Relaxed structures from a DFT study of Cu substituting for Si at the coincidence interface of tetragonal MoSi2(110) with O-terminated α-quartz SiO2(0001)

They can include metastable forms and reference structures, such as a clean host or a free molecule. Learned potentials proposed many of the starting structures, and made any amorphous part.

A slab (Mo47O84Si129, net moment 1.7 μB), relaxed in r2SCAN with the first 48 atoms held:
260
Lattice="13.5521 0 0 6.7438 11.755 0 0 0 35.76" pbc="T T F"
Si 11.735 5.017 15.068
Si 16.52 6.663 15.313
Si 7.005 3.799 15.428
Si 12.997 10.16 15.391
Si 10.858 0.272 15.528
Si 2.146 1.629 15.549
O 11.549 3.495 15.582
Si 7.978 8.313 15.636
O 16.354 5.294 16.173
O 13.618 8.91 16.209
O 2.365 0.235 16.319
O 11.591 6.006 16.345
O 16.378 7.924 16.29
O 7.434 2.557 16.372
O 6.739 5.064 16.422
O 17.234 10.795 16.534
O 12.468 11.173 16.567
O 11.331 1.356 16.683
O 1.94 2.75 16.739
O 8.478 7.139 16.692
O 7.2 9.367 16.652
Si 11.523 3.014 17.177
Si 16.282 5.297 17.862
Si 13.972 9.064 17.891
Si 16.12 10.508 17.946
Si 11.7 5.409 17.984
Si 7.162 2.565 18.054
Si 7.144 5.148 18.103
Si 9.457 6.569 18.131
Si 7.121 10.484 18.069
Si 11.685 10.558 18.084
Mo 9.457 11.721 18.245
Si 2.705 2.8 18.276
Mo 13.926 4.008 18.313
Mo 7.139 7.89 18.349
Mo 16.287 7.909 18.286
Mo 18.447 11.67 18.331
Mo 7.171 0.005 18.384
Mo 4.936 3.928 18.43
Mo 9.439 3.941 18.351
Si 13.987 6.564 18.393
Mo 11.673 7.933 18.424
Si 9.317 1.348 18.528
Si 4.974 1.372 18.454
Si 4.962 6.47 18.463
Si 9.544 9.224 18.472
Si 18.451 9.164 18.571
Si 13.327 1.708 18.715
O 4.018 2.94 6.503
O 4.984 1.684 6.69
O 5.431 7.738 6.849
O 13.777 0.624 6.863
O 8.92 5.31 6.886
O 11.011 8.505 6.966
O 15.118 11.377 7.11
O 15.074 5.351 7.188
O 7.625 11.168 7.71
Si 4.433 2.478 7.997
O 8.365 6.203 8.112
O 17.594 9.543 8.065
O 11.45 7.614 8.237
O 15.633 4.368 8.334
Si 5.093 8.264 8.332
Si 9.086 4.776 8.403
O 16.235 9.175 8.428
Si 13.545 0.546 8.461
Si 10.578 8.975 8.453
Si 15.376 10.636 8.485
Si 14.601 5.572 8.723
O 5.467 3.341 8.87
O 3.416 1.701 8.966
O 8.161 3.585 8.966
O 9.074 8.89 8.96
O 12.119 0.211 9.079
O 10.515 4.704 9.112
O 6.395 8.836 9.109
O 13.121 5.207 9.18
O 11.343 10.195 9.184
O 4.345 7.208 9.311
O 14.04 10.126 9.262
O 14.307 1.576 9.436
O 16.226 11.608 9.485
O 15.196 6.769 9.618
Si 6.767 3.546 9.797
Si 7.782 8.753 9.907
Si 11.769 5.091 10.046
Si 2.238 1.772 10.06
Si 12.687 10.22 10.106
Si 10.924 0.047 10.152
Si 16.657 7.013 10.31
O 6.63 4.959 10.57
O 7.83 7.362 10.733
O 6.848 2.326 10.847
O 2.296 3.21 10.776
O 11.477 6.482 10.826
O 7.868 10 10.946
O 10.853 1.418 10.998
O 12.666 11.581 10.988
O 2.451 0.578 11.14
O 11.971 3.877 11.106
O 3.409 5.647 11.137
O 12.581 8.936 11.086
O 17.999 10.539 11.129
O 16.55 8.273 11.332
Si 7.287 6.073 11.529
Si 6.498 1.087 11.808
Si 2.72 4.362 11.816
Si 12.041 7.62 11.83
Si 11.324 2.638 11.919
Si 8.5 11.105 11.929
Si 17.297 9.47 12.123
O 8.595 5.429 12.245
O 14.88 4.822 12.502
O 7.882 0.681 12.562
O 6.133 6.499 12.576
O 13.293 7.011 12.642
O 10.002 3.184 12.689
O 3.8 3.752 12.842
O 10.805 8.07 12.796
O 7.252 11.659 12.805
O 5.363 1.558 12.876
O 12.452 2.073 12.941
O 9.651 10.468 12.881
O 16.197 10.279 13.006
O 18.444 8.818 13.079
Si 9.337 4.507 13.334
Si 14.187 5.937 13.438
Si 15.329 11.479 13.645
Si 13.248 0.925 13.744
Si 4.569 2.668 13.743
Si 5.539 7.471 13.715
Si 10.365 9.305 13.742
O 10.549 5.351 14.017
O 15.357 6.735 14.197
O 8.23 4.089 14.431
O 13.206 5.15 14.447
O 11.713 9.812 14.478
O 14.146 10.862 14.539
O 12.171 0.048 14.615
O 9.581 0.607 14.608
O 4.424 6.691 14.581
O 6.829 7.838 14.638
O 14.325 1.654 14.709
O 3.458 1.942 14.671
O 5.636 3.469 14.653
O 9.278 8.839 14.868
Mo 1.567 1.973 20.506
Si 8.34 3.293 20.518
Si 12.811 3.396 20.528
Si 6.07 4.57 20.541
Si 10.569 4.592 20.464
Si 15.077 4.617 20.504
Si 10.581 7.22 20.543
Si 15.122 7.234 20.528
Si 8.28 8.501 20.548
Si 12.827 8.546 20.518
Si 8.319 11.129 20.512
Si 12.835 11.111 20.512
Si 17.319 11.125 20.499
Si 8.299 0.644 20.613
Si 3.797 0.656 20.556
Mo 6.056 1.978 20.628
Mo 10.601 1.962 20.594
Si 3.815 3.317 20.578
Mo 3.805 5.92 20.623
Mo 8.318 5.918 20.554
Mo 12.837 5.933 20.572
Si 6.077 7.205 20.591
Si 17.306 8.509 20.633
Mo 6.065 9.816 20.627
Mo 10.553 9.839 20.636
Mo 15.094 9.819 20.614
Si 12.838 0.564 20.674
Mo 2.674 0.047 22.842
Mo 11.733 0.025 22.846
Si 4.949 1.334 22.817
Si 9.482 1.347 22.799
Si 13.986 1.35 22.816
Si 2.66 2.636 22.818
Si 7.201 2.637 22.843
Si 11.706 2.647 22.835
Mo 4.935 3.942 22.838
Mo 9.454 3.944 22.82
Mo 13.965 3.937 22.799
Si 7.204 5.255 22.812
Si 11.701 5.259 22.81
Si 16.223 5.258 22.828
Si 4.917 6.548 22.835
Si 9.424 6.542 22.788
Si 13.949 6.561 22.786
Mo 11.692 7.868 22.819
Si 9.439 9.177 22.815
Si 13.967 9.176 22.786
Si 11.698 10.485 22.836
Si 16.203 10.464 22.797
Mo 7.209 0.029 22.852
Mo 7.181 7.864 22.857
Mo 16.219 7.862 22.859
Si 18.488 9.17 22.851
Si 7.182 10.464 22.855
Mo 12.841 5.914 25.048
Si 12.81 8.509 25.037
Si 17.358 11.131 25.046
Si 3.799 0.678 25.126
Si 8.338 0.68 25.092
Si 12.848 0.702 25.123
Mo 1.538 2.002 25.07
Mo 6.066 1.976 25.096
Mo 10.595 1.993 25.078
Si 3.833 3.305 25.08
Si 8.321 3.309 25.112
Si 6.039 4.585 25.102
Si 10.577 4.588 25.119
Si 15.082 4.621 25.056
Mo 3.79 5.897 25.081
Mo 8.312 5.894 25.091
Si 6.053 7.201 25.141
Si 10.571 7.22 25.055
Si 15.093 7.223 25.097
Si 8.309 8.499 25.105
Si 17.348 8.507 25.136
Mo 6.037 9.815 25.119
Mo 10.565 9.837 25.066
Mo 15.085 9.823 25.073
Si 8.306 11.135 25.119
Si 12.842 11.136 25.119
Si 12.816 3.291 25.153
Si 2.586 2.724 27.168
Mo 11.7 7.873 27.19
Si 16.289 10.57 27.227
Mo 2.693 0.038 27.304
Mo 11.737 0.017 27.302
Si 9.485 1.397 27.32
Mo 4.872 3.915 27.295
Mo 9.446 3.993 27.323
Mo 13.935 3.98 27.29
Si 7.083 5.202 27.346
Si 9.498 6.645 27.339
Si 13.896 6.559 27.339
Mo 7.167 7.838 27.301
Mo 16.188 7.958 27.311
Si 9.479 9.195 27.328
Si 13.885 9.18 27.251
Mo 14.049 11.735 27.295
Si 5.131 1.216 27.386
Si 7.179 2.621 27.368
Si 11.708 5.332 27.372
Si 4.867 6.516 27.446
Si 7.194 10.422 27.424
Si 11.662 10.434 27.353
Si 13.985 1.242 27.54
Si 16.21 5.374 27.455
Mo 18.497 9.14 27.55
Mo 11.691 2.726 27.731
Si 3.614 1.863 29.048
Si 15.267 9.658 29.132
Si 8.341 5.858 29.178
Si 2.236 3.898 29.366
Si 12.269 0.972 29.549
Si 13.655 2.764 29.524

A slab (CuMo47O84Si128, net moment 1.7 μB), relaxed in r2SCAN with the first 48 atoms held:
260
Lattice="13.5521 0 0 6.7438 11.755 0 0 0 35.76" pbc="T T F"
Si 11.735 5.017 15.068
Si 16.52 6.663 15.313
Si 7.005 3.799 15.428
Si 12.997 10.16 15.391
Si 10.858 0.272 15.528
Si 2.146 1.629 15.549
O 11.549 3.495 15.582
Si 7.978 8.313 15.636
O 16.354 5.294 16.173
O 13.618 8.91 16.209
O 2.365 0.235 16.319
O 11.591 6.006 16.345
O 16.378 7.924 16.29
O 7.434 2.557 16.372
O 6.739 5.064 16.422
O 17.234 10.795 16.534
O 12.468 11.173 16.567
O 11.331 1.356 16.683
O 1.94 2.75 16.739
O 8.478 7.139 16.692
O 7.2 9.367 16.652
Si 11.523 3.014 17.177
Si 16.282 5.297 17.862
Si 13.972 9.064 17.891
Si 16.12 10.508 17.946
Si 11.7 5.409 17.984
Si 7.162 2.565 18.054
Si 7.144 5.148 18.103
Si 9.457 6.569 18.131
Si 7.121 10.484 18.069
Si 11.685 10.558 18.084
Mo 9.457 11.721 18.245
Si 2.705 2.8 18.276
Mo 13.926 4.008 18.313
Mo 7.139 7.89 18.349
Mo 16.287 7.909 18.286
Mo 18.447 11.67 18.331
Mo 7.171 0.005 18.384
Mo 4.936 3.928 18.43
Mo 9.439 3.941 18.351
Si 13.987 6.564 18.393
Mo 11.673 7.933 18.424
Si 9.317 1.348 18.528
Si 4.974 1.372 18.454
Si 4.962 6.47 18.463
Si 9.544 9.224 18.472
Si 18.451 9.164 18.571
Si 13.327 1.708 18.715
O 4.016 2.942 6.504
O 4.983 1.687 6.689
O 5.43 7.74 6.849
O 13.775 0.625 6.863
O 8.919 5.312 6.885
O 11.011 8.504 6.966
O 15.114 11.376 7.11
O 15.073 5.349 7.188
O 7.624 11.17 7.71
Si 4.432 2.479 7.996
O 8.365 6.205 8.111
O 17.595 9.545 8.066
O 11.449 7.614 8.238
O 15.632 4.367 8.335
Si 5.093 8.265 8.332
Si 9.085 4.778 8.402
O 16.235 9.177 8.428
Si 13.544 0.548 8.461
Si 10.578 8.976 8.453
Si 15.376 10.637 8.484
Si 14.601 5.572 8.723
O 5.465 3.342 8.87
O 3.416 1.7 8.966
O 8.16 3.587 8.964
O 9.075 8.893 8.961
O 12.119 0.214 9.08
O 10.514 4.704 9.111
O 6.395 8.836 9.108
O 13.12 5.208 9.18
O 11.345 10.197 9.183
O 4.345 7.209 9.312
O 14.042 10.126 9.266
O 14.307 1.579 9.435
O 16.225 11.611 9.482
O 15.196 6.769 9.617
Si 6.766 3.546 9.796
Si 7.782 8.753 9.907
Si 11.768 5.09 10.046
Si 2.239 1.771 10.059
Si 12.687 10.22 10.106
Si 10.923 0.047 10.151
Si 16.657 7.014 10.31
O 6.629 4.957 10.572
O 7.831 7.36 10.73
O 6.85 2.324 10.843
O 2.3 3.209 10.777
O 11.477 6.48 10.828
O 7.867 9.997 10.949
O 10.85 1.416 11.002
O 12.665 11.58 10.991
O 2.45 0.577 11.139
O 11.97 3.875 11.103
O 3.409 5.647 11.136
O 12.579 8.935 11.085
O 17.998 10.537 11.127
O 16.549 8.273 11.332
Si 7.287 6.073 11.529
Si 6.498 1.088 11.807
Si 2.72 4.363 11.815
Si 12.04 7.619 11.831
Si 11.323 2.637 11.919
Si 8.499 11.105 11.93
Si 17.296 9.47 12.122
O 8.595 5.429 12.246
O 14.878 4.823 12.499
O 7.881 0.682 12.563
O 6.133 6.501 12.575
O 13.292 7.012 12.644
O 10.002 3.186 12.689
O 3.798 3.756 12.845
O 10.804 8.07 12.796
O 7.251 11.659 12.805
O 5.362 1.562 12.873
O 12.453 2.074 12.941
O 9.651 10.469 12.882
O 16.196 10.28 13.005
O 18.443 8.818 13.079
Si 9.337 4.508 13.335
Si 14.186 5.938 13.437
Si 15.329 11.479 13.646
Si 13.248 0.925 13.744
Si 4.568 2.67 13.743
Si 5.538 7.472 13.714
Si 10.365 9.305 13.742
O 10.548 5.352 14.018
O 15.357 6.734 14.197
O 8.23 4.088 14.431
O 13.206 5.149 14.446
O 11.713 9.812 14.478
O 14.146 10.862 14.54
O 12.171 0.049 14.614
O 9.581 0.608 14.608
O 4.424 6.691 14.581
O 6.829 7.838 14.638
O 14.325 1.654 14.71
O 3.458 1.942 14.671
O 5.636 3.469 14.654
O 9.279 8.84 14.869
Mo 1.567 1.971 20.509
Si 8.337 3.292 20.511
Si 12.815 3.395 20.534
Si 6.067 4.568 20.543
Si 10.57 4.591 20.459
Si 15.077 4.617 20.506
Si 10.583 7.221 20.543
Si 15.122 7.236 20.523
Si 8.28 8.501 20.545
Si 12.827 8.547 20.52
Si 8.318 11.128 20.502
Si 12.835 11.111 20.514
Si 17.317 11.127 20.496
Si 8.297 0.643 20.615
Si 3.796 0.654 20.557
Mo 6.054 1.975 20.63
Mo 10.601 1.963 20.602
Si 3.815 3.317 20.576
Mo 3.802 5.92 20.625
Mo 8.318 5.917 20.556
Mo 12.838 5.933 20.571
Si 6.077 7.205 20.586
Si 17.304 8.511 20.625
Mo 6.065 9.82 20.626
Mo 10.552 9.837 20.638
Mo 15.093 9.821 20.621
Si 12.838 0.568 20.679
Mo 2.674 0.044 22.843
Si 4.949 1.335 22.817
Si 9.479 1.343 22.797
Si 13.995 1.354 22.827
Si 2.665 2.642 22.805
Si 7.189 2.633 22.841
Si 11.71 2.644 22.846
Mo 4.932 3.94 22.847
Mo 9.453 3.938 22.817
Mo 13.97 3.941 22.813
Si 7.199 5.254 22.806
Si 11.709 5.262 22.79
Si 16.222 5.256 22.844
Si 4.916 6.547 22.82
Si 9.423 6.546 22.784
Si 13.948 6.563 22.773
Mo 11.696 7.865 22.828
Si 9.441 9.172 22.812
Si 13.965 9.184 22.796
Si 18.488 9.174 22.835
Si 7.18 10.464 22.849
Si 11.699 10.479 22.84
Si 16.202 10.471 22.805
Mo 7.207 0.031 22.863
Mo 11.729 0.031 22.854
Mo 7.177 7.866 22.853
Mo 16.22 7.867 22.854
Si 10.542 4.599 25.039
Si 15.107 7.247 25.042
Si 3.79 0.649 25.089
Si 8.325 0.691 25.125
Si 12.849 0.696 25.099
Mo 1.562 1.997 25.081
Mo 6.056 1.973 25.117
Mo 10.609 2.003 25.127
Si 3.811 3.297 25.127
Si 8.323 3.3 25.081
Si 6.04 4.588 25.103
Si 15.085 4.603 25.119
Mo 3.786 5.901 25.084
Mo 8.308 5.896 25.07
Mo 12.845 5.917 25.06
Si 6.048 7.199 25.126
Si 10.576 7.217 25.07
Si 8.31 8.484 25.095
Si 12.806 8.519 25.067
Si 17.368 8.529 25.109
Mo 6.03 9.823 25.115
Mo 10.56 9.816 25.074
Mo 15.087 9.839 25.084
Si 8.303 11.122 25.106
Si 12.828 11.138 25.143
Si 17.362 11.143 25.078
Si 12.832 3.312 25.176
Mo 9.466 3.969 27.25
Si 11.627 5.25 27.183
Mo 7.244 0.004 27.325
Mo 11.778 0.079 27.332
Si 4.917 1.248 27.346
Si 13.979 1.541 27.269
Si 7.181 2.68 27.321
Mo 4.878 3.918 27.307
Si 9.467 6.585 27.346
Si 13.982 6.668 27.259
Mo 7.161 7.779 27.278
Mo 11.727 7.815 27.265
Mo 16.233 8.017 27.268
Si 13.901 9.226 27.303
Si 7.227 10.236 27.333
Si 16.257 10.662 27.266
Mo 9.34 11.706 27.298
Si 2.741 2.435 27.364
Mo 13.94 4.076 27.367
Si 7.099 5.19 27.359
Si 16.236 5.507 27.363
Si 4.91 6.558 27.443
Si 9.501 9.11 27.354
Si 11.612 10.416 27.38
Si 9.487 1.409 27.479
Mo 18.439 9.189 27.613
Mo 11.693 2.672 27.658
Si 2.711 3.971 29.044
Si 0.353 0.056 29.071
Si 12.798 5.814 29.142
Cu 6.298 1.603 29.171
Si 8.316 5.856 29.22
Si 15.334 9.639 29.193

A slab (CuMo47O84Si128, net moment 1.7 μB), relaxed in r2SCAN with the first 48 atoms held:
260
Lattice="13.5521 0 0 6.7438 11.755 0 0 0 35.76" pbc="T T F"
Si 11.735 5.017 15.068
Si 16.52 6.663 15.313
Si 7.005 3.799 15.428
Si 12.997 10.16 15.391
Si 10.858 0.272 15.528
Si 2.146 1.629 15.549
O 11.549 3.495 15.582
Si 7.978 8.313 15.636
O 16.354 5.294 16.173
O 13.618 8.91 16.209
O 2.365 0.235 16.319
O 11.591 6.006 16.345
O 16.378 7.924 16.29
O 7.434 2.557 16.372
O 6.739 5.064 16.422
O 17.234 10.795 16.534
O 12.468 11.173 16.567
O 11.331 1.356 16.683
O 1.94 2.75 16.739
O 8.478 7.139 16.692
O 7.2 9.367 16.652
Si 11.523 3.014 17.177
Si 16.282 5.297 17.862
Si 13.972 9.064 17.891
Si 16.12 10.508 17.946
Si 11.7 5.409 17.984
Si 7.162 2.565 18.054
Si 7.144 5.148 18.103
Si 9.457 6.569 18.131
Si 7.121 10.484 18.069
Si 11.685 10.558 18.084
Mo 9.457 11.721 18.245
Si 2.705 2.8 18.276
Mo 13.926 4.008 18.313
Mo 7.139 7.89 18.349
Mo 16.287 7.909 18.286
Mo 18.447 11.67 18.331
Mo 7.171 0.005 18.384
Mo 4.936 3.928 18.43
Mo 9.439 3.941 18.351
Si 13.987 6.564 18.393
Mo 11.673 7.933 18.424
Si 9.317 1.348 18.528
Si 4.974 1.372 18.454
Si 4.962 6.47 18.463
Si 9.544 9.224 18.472
Si 18.451 9.164 18.571
Si 13.327 1.708 18.715
O 4.02 2.938 6.503
O 4.986 1.682 6.691
O 13.782 0.621 6.864
O 8.919 5.308 6.886
O 5.433 7.736 6.85
O 11.013 8.507 6.965
O 15.121 11.373 7.109
O 15.073 5.354 7.187
O 7.631 11.168 7.715
Si 4.434 2.476 7.997
O 8.366 6.203 8.112
O 17.595 9.542 8.067
O 11.452 7.615 8.235
O 15.632 4.369 8.331
Si 5.094 8.262 8.332
Si 9.086 4.776 8.404
O 16.235 9.174 8.43
Si 13.547 0.545 8.462
Si 10.579 8.976 8.452
Si 15.378 10.634 8.485
Si 14.601 5.573 8.723
O 5.467 3.339 8.871
O 3.416 1.7 8.966
O 8.162 3.585 8.968
O 9.076 8.889 8.96
O 12.121 0.21 9.079
O 10.516 4.704 9.111
O 6.397 8.835 9.108
O 13.121 5.209 9.18
O 11.345 10.196 9.184
O 4.346 7.207 9.312
O 14.042 10.127 9.265
O 14.306 1.578 9.437
O 16.227 11.608 9.483
O 15.197 6.769 9.618
Si 6.767 3.547 9.798
Si 7.783 8.753 9.907
Si 11.769 5.091 10.046
Si 2.239 1.772 10.06
Si 12.687 10.221 10.106
Si 10.925 0.047 10.151
Si 16.658 7.014 10.311
O 6.63 4.96 10.569
O 7.831 7.363 10.734
O 6.849 2.328 10.849
O 2.297 3.212 10.775
O 11.477 6.483 10.826
O 7.869 10.001 10.945
O 10.854 1.419 10.996
O 12.666 11.582 10.988
O 2.451 0.58 11.141
O 11.971 3.879 11.106
O 3.409 5.648 11.139
O 12.581 8.937 11.087
O 18 10.54 11.13
O 16.55 8.274 11.331
Si 7.288 6.073 11.529
Si 6.499 1.088 11.809
Si 2.721 4.362 11.816
Si 12.041 7.62 11.83
Si 11.324 2.638 11.918
Si 8.5 11.105 11.929
Si 17.297 9.471 12.123
O 8.595 5.428 12.245
O 14.881 4.821 12.503
O 7.883 0.68 12.561
O 6.134 6.499 12.576
O 13.294 7.01 12.641
O 10.002 3.184 12.688
O 3.801 3.751 12.841
O 10.806 8.069 12.797
O 7.252 11.658 12.805
O 5.364 1.557 12.878
O 12.452 2.073 12.941
O 9.651 10.468 12.881
O 16.197 10.278 13.007
O 18.444 8.818 13.079
Si 9.337 4.506 13.334
Si 14.187 5.937 13.437
Si 15.329 11.478 13.646
Si 13.248 0.924 13.744
Si 4.569 2.668 13.743
Si 5.539 7.471 13.714
Si 10.365 9.305 13.742
O 10.548 5.351 14.017
O 15.356 6.735 14.197
O 8.23 4.088 14.431
O 13.205 5.15 14.447
O 11.713 9.812 14.478
O 14.146 10.862 14.54
O 12.171 0.048 14.615
O 9.581 0.607 14.608
O 4.424 6.691 14.581
O 6.829 7.838 14.638
O 14.325 1.654 14.709
O 3.458 1.943 14.671
O 5.636 3.469 14.654
O 9.278 8.84 14.869
Mo 1.568 1.972 20.505
Si 8.336 3.29 20.509
Si 12.814 3.398 20.528
Si 6.066 4.567 20.543
Si 10.573 4.594 20.457
Si 15.079 4.619 20.501
Si 10.586 7.222 20.545
Si 15.122 7.238 20.527
Si 8.281 8.502 20.544
Si 12.828 8.548 20.525
Si 8.317 11.127 20.503
Si 12.837 11.11 20.517
Si 17.314 11.124 20.498
Si 8.297 0.641 20.619
Si 3.797 0.654 20.558
Mo 6.053 1.974 20.628
Mo 10.599 1.963 20.599
Si 3.816 3.317 20.575
Mo 3.802 5.922 20.621
Mo 8.318 5.918 20.552
Mo 12.84 5.936 20.571
Si 6.075 7.206 20.584
Si 17.302 8.512 20.631
Mo 6.064 9.818 20.629
Mo 10.553 9.837 20.639
Mo 15.092 9.82 20.627
Si 12.838 0.566 20.677
Mo 2.672 0.044 22.839
Mo 11.725 0.027 22.848
Si 4.952 1.334 22.817
Si 9.478 1.34 22.812
Si 13.992 1.354 22.818
Si 2.668 2.641 22.802
Si 7.19 2.629 22.834
Si 11.71 2.645 22.828
Mo 4.932 3.943 22.844
Mo 9.455 3.943 22.796
Mo 13.972 3.943 22.797
Si 7.199 5.252 22.799
Si 11.717 5.266 22.797
Si 16.226 5.258 22.835
Si 4.915 6.548 22.816
Si 9.43 6.547 22.782
Si 13.953 6.567 22.781
Mo 7.179 7.862 22.848
Mo 11.699 7.868 22.833
Si 9.441 9.175 22.813
Si 13.964 9.183 22.812
Si 18.482 9.175 22.845
Si 11.699 10.48 22.849
Si 16.198 10.466 22.821
Mo 7.206 0.027 22.871
Mo 16.218 7.864 22.865
Si 7.176 10.462 22.855
Si 8.337 3.296 25.044
Si 10.571 4.591 25.02
Si 3.79 0.653 25.078
Si 8.329 0.689 25.14
Si 12.837 0.685 25.081
Mo 1.562 1.989 25.065
Mo 6.056 1.976 25.108
Mo 10.61 1.996 25.083
Si 3.82 3.293 25.146
Si 12.818 3.302 25.137
Si 6.042 4.567 25.101
Si 15.101 4.606 25.062
Mo 3.791 5.893 25.085
Mo 8.312 5.896 25.063
Mo 12.858 5.909 25.069
Si 6.039 7.199 25.105
Si 10.58 7.222 25.079
Si 15.091 7.24 25.071
Si 8.304 8.491 25.085
Si 12.809 8.516 25.101
Si 17.371 8.53 25.134
Mo 6.028 9.817 25.119
Mo 10.551 9.823 25.077
Mo 15.082 9.835 25.116
Si 8.292 11.119 25.112
Si 17.358 11.142 25.098
Si 12.832 11.141 25.162
Si 13.876 1.534 27.202
Mo 9.5 3.944 27.181
Si 11.61 5.295 27.214
Mo 7.127 7.792 27.228
Mo 11.773 0.071 27.308
Si 4.878 1.184 27.333
Si 2.669 2.459 27.341
Si 7.287 2.664 27.273
Mo 13.987 4.008 27.267
Si 7.164 5.215 27.288
Si 16.213 5.472 27.332
Si 9.411 6.593 27.343
Mo 11.693 7.849 27.254
Mo 16.237 7.995 27.278
Si 9.452 9.105 27.34
Si 16.242 10.676 27.298
Mo 9.33 11.718 27.294
Mo 7.216 0.071 27.355
Si 9.592 1.429 27.417
Mo 4.925 3.856 27.392
Si 4.908 6.545 27.415
Si 13.903 6.588 27.438
Si 13.901 9.246 27.376
Si 7.172 10.242 27.366
Si 11.591 10.41 27.385
Mo 18.389 9.174 27.757
Mo 11.744 2.838 27.999
Si 0.434 0.114 29.037
Si 6.028 2.093 29.144
Si 2.654 3.97 29.058
Cu 8.603 5.326 29.129
Si 15.473 9.504 29.231
Si 12.825 5.203 29.25
